{"compound": "gas-phase dissociative electron attachment e⁻ + SiMe3(Me-amd) → SiMe2(Me-amd) + CH3⁻", "system": "Me-amd: N,N'-dimethylacetamidinato", "method": "PBE0-D3(BJ)//ωB97X-D3(BJ)", "remark": "not checked against measurements", "thermodynamic threshold energy at 0 K [eV]": 3.48}
{"compound": "gas-phase dissociative electron attachment e⁻ + SnH2(iPr) → SnH2 + iPr⁻", "method": "CCSD(T)//ωB97X-D3(BJ)", "remark": "not checked against measurements", "thermodynamic threshold energy at 0 K [eV]": 1.66}
{"compound": "gas-phase ion-pair formation e⁻ + HfEt(NMe2)2 → Hf(NMe2)2⁺ + C2H5⁻ + e⁻", "method": "PBE0-D3(BJ)//ωB97X-D3(BJ)", "remark": "not checked against measurements", "thermodynamic threshold energy at 0 K [eV]": 8.79}
{"compound": "gas-phase ion-pair formation e⁻ + InCl2(dmae) → InCl2⁻ + dmae⁺ (rearranged) + e⁻", "system": "dmae: 2-dimethylaminoethoxo", "method": "PBE0-D3(BJ)//ωB97X-D3(BJ)", "remark": "not checked against measurements", "thermodynamic threshold energy at 0 K [eV]": 5.54}
{"compound": "reaction HfCl2(OH)(g) + e⁻ → HfCl2(g) + OH⁻(g)", "method": "PBE0-D3(BJ)//ωB97X-D3(BJ)", "remark": "not checked against measurements", "thermodynamic threshold energy at 0 K [eV]": 4.07}
{"compound": "gas-phase dissociative ionization e⁻ + NHSiMe3 → (CH3)3SiN + H⁺ + 2 e⁻", "system": "parent molecule: trimethylsilylaminyl radical", "method": "B2GP-PLYP-D3(BJ)//ωB97X-D3(BJ)", "remark": "not checked against measurements", "thermodynamic threshold energy at 0 K [eV]": 17.60}
{"compound": "reaction FeBr(CO)4(g) + e⁻ → Fe(CO)4(g) + Br⁻(g)", "method": "r2SCAN-D4//ωB97X-D3(BJ)", "remark": "not checked against measurements; a ground state's spin is unsure", "thermodynamic threshold energy at 0 K [eV]": -0.67}
{"compound": "gas-phase dissociative electron attachment e⁻ + AlH2(nBu) → AlH2⁻ + nBu", "method": "ωB97M-V//ωB97X-D3(BJ)", "remark": "not checked against measurements", "thermodynamic threshold energy at 0 K [eV]": 2.31}
{"compound": "gas-phase dissociative ionization e⁻ + CuMe → Cu⁺ + CH3 + 2 e⁻", "method": "CCSD(T)//ωB97X-D3(BJ)", "remark": "not checked against measurements", "thermodynamic threshold energy at 0 K [eV]": 10.23}
{"compound": "CH3⁺ + CHF2O + 2e⁻ fragmentation channel of gas-phase CHF2OCH3 under electron impact", "system": "parent molecule: difluoromethyl methyl ether", "method": "CCSD(T)//ωB97X-D3(BJ)", "thermodynamic threshold energy at 0 K [eV]": 13.73}
{"compound": "gas-phase dissociative electron attachment e⁻ + SiH3Ph → SiH2Ph + H⁻", "method": "PBE0-D3(BJ)//ωB97X-D3(BJ)", "remark": "not checked against measurements", "thermodynamic threshold energy at 0 K [eV]": 3.03}
{"compound": "gas-phase reaction e + IrH(CO)4 → Ir(CO)4 + H⁺ + 2e", "method": "B2GP-PLYP-D3(BJ)//ωB97X-D3(BJ)", "remark": "not checked against measurements", "thermodynamic threshold energy at 0 K [eV]": 16.70}